Relaxed structures from a DFT study of Se on Si's site at the Frank partial of interstitial type in Si (Fd-3m)

They can include metastable forms and reference structures, such as a clean host or a free molecule. Learned potentials proposed many of the starting structures, and made any amorphous part.

The defect in the dipole's cell (SeSi623, charge +2), relaxed in r2SCAN:
624
Lattice="20.0514 -20.3168 -0.0005 20.2121 20.3168 -0.0013 0 0 15.3992" pbc="T T T"
Si 25.359 -12.392 0.02
Si 18.649 -9.758 0.018
Si 14.117 -9.162 0.002
Si 20.898 -9.009 0.039
Si 14.134 -6.77 0.042
Si 25.559 6.788 0.039
Si 18.799 9.015 0.038
Si 25.579 9.181 0.001
Si 21.046 9.767 0.017
Si 14.34 12.397 0.019
Si 25.372 -10.049 0.058
Si 27.657 -9.522 0.102
Si 27.65 -7.14 0.117
Si 20.921 -6.659 0.079
Si 29.915 -6.567 0.127
Si 23.201 -5.971 0.1
Si 16.369 -5.898 0.067
Si 23.241 -3.595 0.14
Si 16.381 -3.519 0.118
Si 11.799 -2.813 0.12
Si 18.659 -2.738 0.128
Si 21.033 2.75 0.127
Si 27.891 2.83 0.117
Si 23.31 3.533 0.115
Si 16.449 3.602 0.14
Si 23.326 5.913 0.065
Si 16.493 5.977 0.1
Si 9.776 6.56 0.132
Si 18.772 6.665 0.078
Si 12.04 7.138 0.12
Si 12.038 9.521 0.102
Si 14.32 10.052 0.061
Si 29.93 -4.17 0.167
Si 25.528 -2.885 0.165
Si 18.707 -0.367 0.191
Si 20.982 0.378 0.19
Si 14.163 2.892 0.167
Si 9.757 4.163 0.177
Si 25.509 -0.465 0.276
Si 14.173 0.471 0.279
Si 11.912 -0.297 0.425
Si 27.767 0.31 0.413
Si 31.351 1.404 1.421
Si 8.297 -1.339 1.471
Si 33.793 -1.058 1.543
Si 6.01 -1.136 1.596
Si 33.64 1.193 1.632
Si 5.953 1.125 1.655
Si 3.844 1.958 1.738
Si 37.819 1.987 1.729
Si 22.089 18.347 1.73
Si 19.943 19.16 1.747
Si 19.751 -19.146 1.75
Si 17.566 -15.989 1.834
Si 6.387 -4.768 1.84
Si 8.504 -3.635 1.839
Si 35.86 -1.967 1.76
Si 31.2 3.707 1.831
Si 33.322 4.808 1.833
Si 22.135 16.005 1.835
Si 24.12 -16.06 1.869
Si 19.762 -15.199 1.854
Si 26.443 -13.25 1.944
Si 13.086 -13.185 1.865
Si 19.757 -12.868 1.897
Si 15.271 -12.222 1.886
Si 21.992 -12.141 1.919
Si 15.275 -9.866 1.925
Si 10.808 -9.573 1.89
Si 17.504 -9.015 1.946
Si 10.856 -7.193 1.887
Si 33.351 -4.74 1.871
Si 35.643 -4.266 1.869
Si 6.364 4.74 1.898
Si 28.836 7.215 1.884
Si 22.195 9.029 1.945
Si 28.886 9.595 1.889
Si 24.422 9.888 1.923
Si 17.712 12.145 1.917
Si 24.433 12.245 1.886
Si 19.944 12.878 1.897
Si 13.251 13.244 1.95
Si 26.614 13.223 1.865
Si 19.943 15.209 1.853
Si 28.74 -10.439 2.031
Si 22.012 -9.806 1.961
Si 24.289 -9.18 1.985
Si 31.001 -7.498 2.036
Si 24.308 -6.817 2.022
Si 17.519 -6.654 1.988
Si 26.59 -6.2 2.045
Si 12.977 -6.031 1.97
Si 19.781 -5.881 2.007
Si 12.966 -3.595 2.035
Si 19.811 -3.518 2.049
Si 15.227 -2.737 2.05
Si 24.463 2.751 2.047
Si 19.88 3.528 2.048
Si 26.722 3.614 2.028
Si 19.914 5.891 2.006
Si 26.716 6.051 1.968
Si 13.107 6.204 2.048
Si 22.175 6.668 1.986
Si 15.386 6.822 2.022
Si 8.695 7.496 2.042
Si 15.411 9.186 1.986
Si 17.686 9.811 1.961
Si 10.956 10.437 2.032
Si 26.618 -3.793 2.083
Si 28.907 -3.166 2.129
Si 22.098 -2.787 2.067
Si 22.119 -0.411 2.123
Si 17.568 0.421 2.124
Si 17.593 2.797 2.067
Si 10.79 3.154 2.136
Si 13.069 3.797 2.083
Si 15.302 -0.342 2.177
Si 24.383 0.356 2.171
Si 28.792 -0.736 2.413
Si 10.876 0.716 2.424
Si 8.824 -0.07 3.334
Si 30.743 0.275 3.312
Si 5.034 -1.928 3.544
Se 32.549 -1.589 3.573
Si 2.879 -1.158 3.646
Si 36.82 1.18 3.645
Si 7.153 1.596 3.575
Si 34.671 1.964 3.551
Si 20.762 -18.338 3.679
Si 36.861 -1.13 3.663
Si 2.846 1.155 3.663
Si 18.942 18.349 3.678
Si 20.836 -15.996 3.774
Si 23.054 -15.258 3.797
Si 16.477 -15.22 3.766
Si 16.434 -12.898 3.808
Si 23.083 -12.943 3.841
Si 18.648 -12.095 3.826
Si 11.956 -10.225 3.817
Si 9.707 -6.54 3.802
Si 5.184 -4.217 3.756
Si 9.727 -4.149 3.787
Si 32.259 -3.993 3.834
Si 7.445 3.881 3.819
Si 29.965 4.181 3.78
Si 34.515 4.253 3.754
Si 29.988 6.572 3.801
Si 32.125 7.727 3.795
Si 27.739 10.25 3.815
Si 21.055 12.107 3.826
Si 27.785 12.614 3.795
Si 16.623 12.942 3.841
Si 23.266 12.918 3.807
Si 23.229 15.239 3.765
Si 16.659 15.254 3.797
Si 18.87 16.006 3.775
Si 25.365 -12.386 3.87
Si 25.38 -10.039 3.909
Si 18.651 -9.754 3.868
Si 14.118 -9.162 3.853
Si 20.9 -9.007 3.889
Si 14.134 -6.77 3.892
Si 20.922 -6.657 3.929
Si 23.201 -5.969 3.95
Si 16.369 -5.898 3.917
Si 23.325 5.913 3.915
Si 16.493 5.977 3.95
Si 18.772 6.665 3.928
Si 25.558 6.789 3.89
Si 18.8 9.015 3.889
Si 25.579 9.181 3.851
Si 21.047 9.767 3.867
Si 14.322 10.047 3.91
Si 14.343 12.392 3.873
Si 27.668 -9.51 3.953
Si 27.664 -7.122 3.969
Si 29.943 -6.556 3.984
Si 29.933 -4.136 4.038
Si 23.24 -3.594 3.989
Si 16.381 -3.518 3.968
Si 25.528 -2.885 4.017
Si 11.799 -2.812 3.97
Si 18.659 -2.738 3.978
Si 18.707 -0.367 4.041
Si 20.982 0.378 4.04
Si 21.033 2.75 3.977
Si 27.896 2.841 3.961
Si 14.163 2.892 4.017
Si 23.31 3.533 3.966
Si 16.449 3.601 3.989
Si 9.757 4.162 4.027
Si 9.776 6.56 3.982
Si 12.04 7.138 3.97
Si 12.038 9.52 3.954
Si 25.512 -0.463 4.119
Si 14.172 0.471 4.129
Si 11.912 -0.297 4.275
Si 27.776 0.312 4.272
Si 8.297 -1.339 5.322
Si 6.01 -1.136 5.447
Si 33.678 1.169 5.437
Si 31.392 1.364 5.354
Si 5.953 1.126 5.505
Si 19.751 -19.146 5.599
Si 35.879 -1.979 5.572
Si 33.799 -1.084 5.618
Si 3.844 1.958 5.589
Si 37.819 1.987 5.584
Si 22.09 18.347 5.581
Si 19.944 19.16 5.6
Si 24.12 -16.06 5.719
Si 17.567 -15.989 5.686
Si 19.762 -15.199 5.704
Si 13.083 -13.195 5.718
Si 19.757 -12.868 5.747
Si 15.268 -12.226 5.738
Si 10.808 -9.572 5.741
Si 10.856 -7.193 5.737
Si 6.387 -4.768 5.69
Si 35.649 -4.273 5.724
Si 8.504 -3.635 5.689
Si 31.192 3.677 5.682
Si 6.364 4.74 5.748
Si 33.312 4.795 5.688
Si 28.835 7.216 5.736
Si 28.886 9.596 5.739
Si 24.433 12.245 5.736
Si 19.944 12.878 5.747
Si 26.614 13.223 5.715
Si 19.943 15.209 5.705
Si 22.135 16.005 5.685
Si 26.443 -13.25 5.795
Si 21.992 -12.142 5.769
Si 15.274 -9.869 5.775
Si 22.012 -9.807 5.811
Si 24.288 -9.181 5.836
Si 17.503 -9.016 5.796
Si 17.518 -6.655 5.838
Si 12.977 -6.031 5.821
Si 33.357 -4.744 5.79
Si 26.717 6.051 5.817
Si 22.175 6.668 5.836
Si 22.195 9.029 5.795
Si 15.411 9.185 5.837
Si 17.686 9.811 5.811
Si 24.422 9.888 5.773
Si 17.712 12.145 5.772
Si 13.254 13.238 5.798
Si 28.741 -10.439 5.882
Si 31.003 -7.498 5.9
Si 24.307 -6.818 5.87
Si 26.588 -6.2 5.899
Si 19.781 -5.881 5.857
Si 26.617 -3.794 5.933
Si 12.966 -3.595 5.885
Si 19.811 -3.518 5.898
Si 22.099 -2.787 5.917
Si 15.227 -2.737 5.9
Si 17.593 2.797 5.917
Si 24.466 2.751 5.895
Si 19.88 3.528 5.898
Si 26.726 3.613 5.883
Si 13.069 3.797 5.933
Si 19.914 5.891 5.856
Si 13.106 6.204 5.898
Si 15.386 6.822 5.872
Si 8.695 7.497 5.891
Si 10.957 10.438 5.884
Si 28.894 -3.144 6.003
Si 22.125 -0.411 5.97
Si 15.302 -0.342 6.027
Si 17.568 0.421 5.973
Si 24.392 0.356 6.023
Si 10.79 3.154 5.986
Si 28.798 -0.708 6.274
Si 10.875 0.716 6.275
Si 8.822 -0.07 7.185
Si 30.84 0.08 7.194
Si 5.034 -1.928 7.394
Si 32.491 -1.6 7.443
Si 7.15 1.596 7.426
Si 34.655 1.933 7.407
Si 20.759 -18.341 7.53
Si 2.879 -1.159 7.497
Si 36.836 -1.141 7.517
Si 2.845 1.154 7.513
Si 36.811 1.171 7.493
Si 18.925 18.349 7.522
Si 20.834 -15.999 7.625
Si 23.05 -15.262 7.647
Si 16.467 -15.229 7.616
Si 5.184 -4.217 7.606
Si 9.727 -4.15 7.638
Si 29.961 4.167 7.636
Si 34.509 4.228 7.601
Si 29.988 6.561 7.647
Si 32.122 7.723 7.646
Si 27.785 12.615 7.645
Si 23.229 15.239 7.616
Si 18.87 16.007 7.626
Si 16.43 -12.906 7.658
Si 23.079 -12.948 7.692
Si 25.359 -12.392 7.72
Si 18.645 -12.099 7.676
Si 11.955 -10.229 7.667
Si 18.649 -9.758 7.718
Si 14.117 -9.163 7.703
Si 20.898 -9.01 7.739
Si 14.134 -6.771 7.742
Si 9.707 -6.54 7.653
Si 32.237 -3.889 7.689
Si 7.444 3.881 7.67
Si 25.559 6.788 7.74
Si 18.799 9.016 7.74
Si 25.579 9.18 7.701
Si 21.046 9.767 7.717
Si 27.738 10.25 7.665
Si 21.054 12.107 7.676
Si 14.343 12.393 7.729
Si 16.621 12.946 7.694
Si 23.265 12.918 7.657
Si 16.659 15.259 7.66
Si 25.372 -10.049 7.759
Si 27.656 -9.522 7.803
Si 27.649 -7.14 7.82
Si 20.921 -6.659 7.778
Si 29.914 -6.564 7.837
Si 23.201 -5.971 7.799
Si 16.369 -5.899 7.767
Si 23.24 -3.595 7.839
Si 16.381 -3.519 7.817
Si 11.799 -2.813 7.82
Si 18.659 -2.738 7.827
Si 21.034 2.75 7.826
Si 27.891 2.829 7.817
Si 23.311 3.533 7.815
Si 16.449 3.602 7.839
Si 23.326 5.912 7.764
Si 16.493 5.977 7.8
Si 9.775 6.56 7.832
Si 18.772 6.665 7.778
Si 12.04 7.138 7.82
Si 12.038 9.52 7.805
Si 14.322 10.048 7.76
Si 29.925 -4.167 7.886
Si 25.526 -2.884 7.868
Si 18.709 -0.367 7.889
Si 20.985 0.378 7.889
Si 14.163 2.892 7.867
Si 9.757 4.162 7.876
Si 25.511 -0.463 7.978
Si 14.173 0.471 7.979
Si 11.912 -0.298 8.124
Si 27.766 0.312 8.127
Si 8.294 -1.34 9.172
Si 31.384 1.359 9.175
Si 6.006 -1.136 9.299
Si 33.667 1.143 9.303
Si 19.745 -19.148 9.449
Si 35.84 -1.957 9.438
Si 33.737 -1.117 9.358
Si 5.949 1.125 9.356
Si 3.838 1.956 9.441
Si 37.811 1.981 9.434
Si 22.081 18.347 9.428
Si 19.932 19.159 9.447
Si 17.561 -15.994 9.535
Si 6.386 -4.768 9.54
Si 8.504 -3.635 9.539
Si 31.187 3.656 9.536
Si 33.306 4.783 9.535
Si 22.135 16.006 9.535
Si 24.118 -16.062 9.569
Si 19.757 -15.203 9.553
Si 26.441 -13.253 9.644
Si 13.082 -13.206 9.565
Si 19.754 -12.872 9.597
Si 15.265 -12.23 9.587
Si 21.989 -12.144 9.619
Si 15.273 -9.872 9.624
Si 10.808 -9.574 9.591
Si 17.502 -9.018 9.646
Si 10.856 -7.194 9.587
Si 33.335 -4.742 9.611
Si 35.628 -4.256 9.572
Si 6.362 4.738 9.598
Si 28.837 7.212 9.583
Si 22.195 9.029 9.645
Si 28.887 9.592 9.587
Si 24.422 9.887 9.623
Si 17.71 12.146 9.622
Si 24.432 12.245 9.586
Si 19.942 12.879 9.597
Si 13.249 13.25 9.649
Si 26.614 13.223 9.565
Si 19.943 15.21 9.556
Si 28.738 -10.443 9.731
Si 22.009 -9.809 9.661
Si 24.285 -9.183 9.685
Si 30.998 -7.499 9.745
Si 24.304 -6.82 9.721
Si 17.518 -6.656 9.687
Si 26.584 -6.203 9.748
Si 12.977 -6.032 9.67
Si 19.78 -5.882 9.706
Si 12.967 -3.595 9.735
Si 19.811 -3.519 9.748
Si 15.227 -2.737 9.749
Si 24.463 2.75 9.747
Si 19.881 3.528 9.747
Si 26.721 3.612 9.732
Si 19.914 5.891 9.706
Si 26.716 6.049 9.667
Si 13.107 6.204 9.748
Si 22.176 6.668 9.686
Si 15.386 6.823 9.722
Si 8.693 7.494 9.742
Si 15.41 9.186 9.688
Si 17.685 9.812 9.662
Si 10.953 10.438 9.733
Si 26.617 -3.796 9.783
Si 28.893 -3.15 9.842
Si 22.098 -2.788 9.767
Si 22.12 -0.412 9.822
Si 17.569 0.421 9.823
Si 17.593 2.797 9.767
Si 10.79 3.154 9.836
Si 13.069 3.797 9.783
Si 15.303 -0.342 9.876
Si 24.384 0.355 9.874
Si 28.805 -0.711 10.121
Si 10.876 0.716 10.124
Si 8.824 -0.07 11.033
Si 30.852 0.079 11.029
Si 5.025 -1.927 11.245
Si 34.651 1.938 11.248
Si 32.518 -1.591 11.27
Si 2.867 -1.159 11.348
Si 36.803 1.167 11.346
Si 7.151 1.595 11.274
Si 20.75 -18.343 11.383
Si 36.839 -1.145 11.361
Si 2.837 1.153 11.365
Si 18.925 18.35 11.378
Si 20.831 -16.001 11.474
Si 23.048 -15.263 11.496
Si 16.466 -15.228 11.465
Si 16.431 -12.906 11.507
Si 23.077 -12.95 11.541
Si 18.644 -12.099 11.526
Si 11.956 -10.232 11.516
Si 9.707 -6.54 11.502
Si 5.183 -4.216 11.456
Si 9.727 -4.15 11.487
Si 32.241 -3.877 11.524
Si 7.444 3.88 11.519
Si 29.957 4.17 11.481
Si 34.509 4.229 11.45
Si 29.986 6.561 11.498
Si 32.122 7.719 11.493
Si 27.74 10.248 11.514
Si 21.053 12.108 11.526
Si 27.786 12.613 11.494
Si 23.264 12.918 11.507
Si 16.616 12.951 11.542
Si 23.229 15.24 11.466
Si 16.651 15.264 11.498
Si 18.864 16.008 11.474
Si 25.357 -12.394 11.57
Si 25.37 -10.051 11.608
Si 18.648 -9.758 11.567
Si 14.116 -9.164 11.552
Si 20.897 -9.01 11.589
Si 14.134 -6.772 11.592
Si 20.92 -6.659 11.628
Si 23.199 -5.971 11.649
Si 16.369 -5.899 11.616
Si 23.326 5.912 11.615
Si 18.772 6.666 11.628
Si 25.559 6.788 11.589
Si 18.799 9.016 11.589
Si 25.58 9.18 11.551
Si 21.046 9.768 11.567
Si 14.32 10.051 11.61
Si 14.338 12.394 11.573
Si 27.655 -9.523 11.652
Si 27.65 -7.141 11.668
Si 29.913 -6.562 11.682
Si 29.93 -4.165 11.727
Si 23.239 -3.596 11.689
Si 16.381 -3.519 11.667
Si 25.524 -2.885 11.715
Si 11.799 -2.813 11.669
Si 18.659 -2.739 11.677
Si 18.707 -0.367 11.741
Si 20.982 0.378 11.74
Si 21.033 2.749 11.677
Si 27.89 2.829 11.665
Si 14.163 2.892 11.717
Si 23.31 3.532 11.665
Si 16.449 3.602 11.689
Si 9.757 4.162 11.726
Si 16.493 5.978 11.65
Si 9.775 6.559 11.681
Si 12.039 7.138 11.669
Si 12.037 9.52 11.653
Si 25.511 -0.464 11.825
Si 14.173 0.471 11.828
Si 11.913 -0.297 11.974
Si 27.766 0.313 11.965
Si 8.295 -1.34 13.019
Si 31.382 1.361 13.006
Si 6.007 -1.136 13.145
Si 33.664 1.146 13.146
Si 33.735 -1.115 13.193
Si 5.951 1.125 13.204
Si 19.736 -19.148 13.305
Si 35.839 -1.955 13.286
Si 3.841 1.956 13.288
Si 37.799 1.98 13.285
Si 22.076 18.348 13.286
Si 19.926 19.159 13.303
Si 24.118 -16.061 13.418
Si 17.561 -15.994 13.383
Si 19.757 -15.203 13.403
Si 13.082 -13.204 13.415
Si 19.754 -12.872 13.446
Si 15.265 -12.229 13.436
Si 10.809 -9.573 13.439
Si 10.856 -7.194 13.436
Si 6.387 -4.768 13.389
Si 33.335 -4.738 13.444
Si 35.628 -4.254 13.417
Si 8.504 -3.635 13.389
Si 31.187 3.657 13.379
Si 6.362 4.739 13.447
Si 33.305 4.785 13.383
Si 28.836 7.214 13.432
Si 28.887 9.594 13.438
Si 24.433 12.245 13.435
Si 19.941 12.88 13.447
Si 26.615 13.222 13.414
Si 19.941 15.211 13.402
Si 22.133 16.006 13.385
Si 26.441 -13.252 13.494
Si 21.989 -12.144 13.469
Si 15.273 -9.872 13.474
Si 22.009 -9.809 13.51
Si 24.285 -9.183 13.535
Si 17.502 -9.017 13.496
Si 17.518 -6.656 13.538
Si 12.977 -6.031 13.519
Si 26.716 6.049 13.518
Si 22.175 6.668 13.536
Si 22.195 9.029 13.495
Si 15.41 9.188 13.537
Si 17.685 9.813 13.511
Si 24.422 9.887 13.473
Si 17.709 12.148 13.468
Si 13.248 13.253 13.496
Si 28.738 -10.443 13.58
Si 30.999 -7.5 13.588
Si 24.304 -6.82 13.57
Si 26.584 -6.203 13.595
Si 19.781 -5.882 13.557
Si 26.617 -3.796 13.63
Si 12.967 -3.595 13.584
Si 19.811 -3.519 13.599
Si 22.099 -2.787 13.617
Si 15.227 -2.737 13.599
Si 24.464 2.75 13.597
Si 17.593 2.797 13.617
Si 19.881 3.528 13.597
Si 26.723 3.611 13.58
Si 13.069 3.797 13.632
Si 19.914 5.891 13.556
Si 13.106 6.204 13.597
Si 15.386 6.824 13.572
Si 8.693 7.495 13.591
Si 10.953 10.438 13.581
Si 28.894 -3.152 13.681
Si 22.121 -0.412 13.672
Si 15.302 -0.342 13.726
Si 17.568 0.421 13.673
Si 24.385 0.355 13.722
Si 10.79 3.154 13.686
Si 28.794 -0.712 13.962
Si 10.875 0.716 13.974
Si 8.823 -0.07 14.882
Si 30.841 0.087 14.861
Si 5.034 -1.928 15.092
Si 32.496 -1.59 15.101
Si 7.152 1.596 15.124
Si 34.634 1.935 15.098
Si 20.759 -18.341 15.228
Si 2.879 -1.159 15.195
Si 36.825 -1.14 15.211
Si 2.845 1.154 15.213
Si 36.793 1.172 15.206
Si 18.917 18.35 15.236
Si 20.833 -15.999 15.323
Si 23.05 -15.261 15.346
Si 16.469 -15.228 15.314
Si 5.184 -4.217 15.305
Si 9.727 -4.15 15.337
Si 29.959 4.175 15.323
Si 34.51 4.232 15.299
Si 29.986 6.567 15.349
Si 32.122 7.725 15.341
Si 27.785 12.614 15.344
Si 23.229 15.239 15.314
Si 16.655 15.262 15.338
Si 18.867 16.008 15.324
Si 16.431 -12.905 15.356
Si 23.079 -12.948 15.39
Si 18.645 -12.099 15.375
Si 11.955 -10.227 15.365
Si 9.708 -6.54 15.351
Si 32.238 -3.88 15.362
Si 7.445 3.881 15.368
Si 27.739 10.25 15.364
Si 21.054 12.107 15.374
Si 16.619 12.949 15.392
Si 23.265 12.918 15.356
